Computed values

| Crystal | System | Method | Remark | Quadrupole coupling C_Q of ¹⁷O [MHz] |
|---|---|---|---|---|
| a-InGaZnO<sub>4</sub> (low density, 4.75 g/cc) | O atom (bonded to 2 Ga and 1 Zn; 3.04 Å from the defect) at an O vacancy (charge 0; the missing O was bonded to 1 In, 1 Ga and 1 Zn; nearest metals Ga at 1.5 Å, In at 1.9 Å, Zn at 2.2 Å, Ga at 3.3 Å and Ga at 3.4 Å) | HSE06 on r²SCAN geometries | such values missed their lab check; a learned potential made the glass | 5.62 |
| amorphous Ga<sub>2</sub>O<sub>3</sub> | O atom (bonded to 3 Ga at 1.82 to 1.97 Å), defect-free, melt-quenched sample 1 | LAK on r²SCAN geometries | such values missed their lab check; a learned potential made the glass | 4.89 |